{"formula": "hydroxyl-covered monoclinic ZrO₂(1̄11) with a bridging OH density of 4.5 × 10¹⁴ cm⁻²", "case": "F atom (bonded to Si; accepting an H bond from O) of intact adsorbed SiF4, 0.75 nm⁻² coverage", "xc": "r2SCAN+rVV10", "remark": "a bond of the surface opens", "F-Si bond distance [Å]": 1.68, "H···acceptor distance of the hydrogen bond accepted from O [Å]": 1.67, "z − z(top heavy atom of the adsorbate-free surface) [Å]": 1.1}
{"formula": "surface-fluorinated monoclinic HfO₂(001) bearing 7.6 bridging fluorine atoms per square nanometer", "case": "F atom (bonded to Si, and to Hf of the surface; one of 2 alike) of intact adsorbed SiF4, 0.95 nm⁻² coverage", "xc": "r2SCAN+rVV10", "remark": "one of several forms of this termination; the surface is metastable, as it has a lower form; at best metastable, as a reacted form is lower", "F-Si bond distance [Å]": 1.83, "fluorine–hafnium bond distance to the surface [Å]": 2.23, "z − z(top heavy atom of the adsorbate-free surface) [Å]": 1.2}